{"formula": "WNbTe4", "sg": "Amm2", "xc": "DFT-LDA", "DOS near E_F (about ±0.4 eV) [states/eV per atom]": 0.492}
{"formula": "monoclinic IrRu", "sg": "C2/m", "xc": "HSEsol+SOC", "DOS near E_F (about ±0.4 eV) [states/eV per atom]": 0.724, "enthalpy of mixing ΔH_mix with respect to pure P63/mmc ruthenium and P63/mmc iridium [meV/atom]": -89.74}
{"formula": "tetragonal ordered Ca5Mg0.5Cd0.5", "sg": "I4/mmm", "xc": "hybrid DFT (HSE06)", "DOS near E_F (about ±0.4 eV) [states/eV per atom]": 0.781}
{"formula": "tetragonal YPt3P", "sg": "P4mm", "xc": "hybrid DFT (HSE06)", "DOS near E_F (about ±0.4 eV) [states/eV per atom]": 0.369}
{"formula": "orthorhombic LaAu2ZnCd", "sg": "F222", "xc": "hybrid DFT (HSE06)", "DOS near E_F (about ±0.4 eV) [states/eV per atom]": 0.437, "maximum zone-centre vibrational frequency of the computational cell [cm-1]": 160.9, "formation energy referenced to the I4/mmm phases of LaAu2Zn2 and LaAu2Cd2 [meV/atom]": 16.29}
{"formula": "Ta2TiCo9", "sg": "P-3m1", "case": "-1.5% biaxial strain in the (0001) plane", "xc": "WC", "DOS near E_F (about ±0.4 eV) [states/eV per atom]": 1.151}
{"formula": "Ru4Cu3NiP4", "sg": "P-43m", "case": "on the lattice of Ru4NiPd3P4", "xc": "HSEsol", "remark": "doubtful", "DOS near E_F (about ±0.4 eV) [states/eV per atom]": 0.313}
{"formula": "monoclinic Mo5Al", "sg": "P2/m", "xc": "hybrid DFT (HSE06)", "DOS near E_F (about ±0.4 eV) [states/eV per atom]": 0.679}
{"formula": "hexagonal Zr6NiIn2", "sg": "P-62m", "xc": "MS2", "DOS near E_F (about ±0.4 eV) [states/eV per atom]": 1.148}
{"formula": "hexagonal Ta2VN3", "sg": "P6_3/mmc", "xc": "DFT-LDA", "DOS near E_F (about ±0.4 eV) [states/eV per atom]": 0.369}
{"formula": "TaNb3Se2", "sg": "P4mm", "xc": "optB88-vdW", "DOS near E_F (about ±0.4 eV) [states/eV per atom]": 0.579}
{"formula": "orthorhombic Y2Ni8SnGe", "sg": "Immm", "xc": "hybrid DFT (HSE06)", "DOS near E_F (about ±0.4 eV) [states/eV per atom]": 0.465, "maximum zone-centre vibrational frequency of the computational cell [cm-1]": 316.5}
{"formula": "orthorhombic Y2Au2Te", "sg": "Amm2", "xc": "DFT (r2SCAN)", "DOS near E_F (about ±0.4 eV) [states/eV per atom]": 0.753, "maximum zone-centre vibrational frequency of the computational cell [cm-1]": 182.3}
{"formula": "monoclinic Nb2V4N3", "sg": "C2", "xc": "optB88-vdW", "DOS near E_F (about ±0.4 eV) [states/eV per atom]": 0.612}
{"formula": "tetragonal V2Co3Al", "sg": "P4/mmm", "xc": "hybrid DFT (HSE06)", "DOS near E_F (about ±0.4 eV) [states/eV per atom]": 0.328, "spin polarization near the Fermi level [%]": 40.73, "maximum atom-resolved spin moment [Bohr magnetons]": 1.853}
{"formula": "Pt4Al3Sn5", "sg": "P-43m", "xc": "r2SCAN-L", "remark": "doubtful", "DOS near E_F (about ±0.4 eV) [states/eV per atom]": 0.260, "formation energy referenced to the Fm-3m phases of PtSn2 and PtAl2 [meV/atom]": 15.15}
{"formula": "monoclinic Ca2Au2AsP", "sg": "Cm", "xc": "TM", "DOS near E_F (about ±0.4 eV) [states/eV per atom]": 0.250, "formation energy referenced to the P-6m2 phases of CaAuAs and CaAuP [meV/atom]": 0.145}
{"formula": "tetragonal Be2TeO", "sg": "P-4m2", "xc": "DFT-LDA", "DOS near E_F (about ±0.4 eV) [states/eV per atom]": 0.065}
{"formula": "monoclinic Ta5W", "sg": "P2/m", "xc": "DFT (r2SCAN)", "DOS near E_F (about ±0.4 eV) [states/eV per atom]": 1.091, "maximum zone-centre vibrational frequency of the computational cell [cm-1]": 177.4}
{"formula": "orthorhombic Ti2Au2In3Ga", "sg": "Fmmm", "xc": "DFT (r2SCAN)", "DOS near E_F (about ±0.4 eV) [states/eV per atom]": 0.510, "maximum zone-centre vibrational frequency of the computational cell [cm-1]": 249.1, "formation energy referenced to the P4/mmm phases of TiAuIn2 and TiAuGa2 [meV/atom]": 26.18}
{"formula": "tetragonal Ca5Cu", "sg": "P4/mmm", "xc": "DFT-LDA", "DOS near E_F (about ±0.4 eV) [states/eV per atom]": 1.059}
{"formula": "trigonal ordered TiS1.25Te0.75", "sg": "P3m1", "case": "using the Sn4S5Te3 cell parameters", "xc": "optB88-vdW", "DOS near E_F (about ±0.4 eV) [states/eV per atom]": 0.838}
{"formula": "Ta3Pd2", "sg": "I4/mmm", "xc": "r2SCAN+SOC", "DOS near E_F (about ±0.4 eV) [states/eV per atom]": 0.702}
{"formula": "tetragonal Ba4Mn4Sn3Ge", "sg": "I4mm", "xc": "HSEsol", "remark": "not the ground state", "DOS near E_F (about ±0.4 eV) [states/eV per atom]": 0.285, "spin polarization near the Fermi level [%]": -24.02, "maximum atom-resolved spin moment [Bohr magnetons]": 4.577}
{"formula": "cubic VFe", "sg": "Pm-3m", "expt.": "ordered moment 0.91 μB (for Fe, ordered alloy, average Fe moment)", "xc": "SCAN", "remark": "doubtful", "DOS near E_F (about ±0.4 eV) [states/eV per atom]": 0.910, "spin polarization near the Fermi level [%]": 9.70, "maximum atom-resolved spin moment [Bohr magnetons]": 2.436}
{"formula": "orthorhombic ZrTaSi2Te2", "sg": "Imma", "xc": "HSEsol", "DOS near E_F (about ±0.4 eV) [states/eV per atom]": 0.256}
{"formula": "Ag3Pt5", "sg": "Amm2", "xc": "DFT (r2SCAN)", "DOS near E_F (about ±0.4 eV) [states/eV per atom]": 0.747}
{"formula": "1T-TaTe2", "sg": "P-3m1", "xc": "rVV10", "DOS near E_F (about ±0.4 eV) [states/eV per atom]": 0.588, "maximum zone-centre vibrational frequency of the computational cell [cm-1]": 203.7}
{"formula": "V6Mo3ZnSn2", "sg": "Immm", "case": "on the lattice of V6Mo3Al2Zn", "xc": "HSE03", "DOS near E_F (about ±0.4 eV) [states/eV per atom]": 0.873}
{"formula": "rhombohedral HfZrAsP", "sg": "R3m", "xc": "optB86b-vdW", "DOS near E_F (about ±0.4 eV) [states/eV per atom]": 0.221}
{"formula": "orthorhombic HfFe3Al2", "sg": "Cmmm", "xc": "DFT (PBEsol)", "DOS near E_F (about ±0.4 eV) [states/eV per atom]": 1.003, "spin polarization near the Fermi level [%]": -42.79, "maximum zone-centre vibrational frequency of the computational cell [cm-1]": 363.5, "maximum atom-resolved spin moment [Bohr magnetons]": 0.704}
{"formula": "trigonal Pt4S2Se5Te", "sg": "P3m1", "case": "(0001) biaxial strain, ε = +1.5%", "xc": "r2SCAN+rVV10", "DOS near E_F (about ±0.4 eV) [states/eV per atom]": 0.264}